DFT results

PET-MAD-S 1.6 (machine-learned potential) predicts that Pd4TaV5 (space group Cmmm) has a shear modulus (Hill average) of 56.30 GPa, a Young's modulus (Hill average) of 152.0 GPa, a highest zone-centre vibration of the computed cell of 280.3 cm⁻¹, an energy of mixing from Ta3Pd2 and V3Pd2 in the I4/mmm structure of 49.25 meV/atom, a Poisson's ratio (Hill average) of 0.350 and a longitudinal speed of sound in a polycrystal of 4.962 km/s. DFT (PBEsol) predicts that Rb2CaZnF6 (space group Fm-3m) has a shear modulus (Hill average) of 30.32 GPa, a Young's modulus (Hill average) of 78.64 GPa, an elastic constant C11 of 115.2 GPa, an elastic constant C12 of 39.20 GPa and an elastic constant C44 of 26.05 GPa.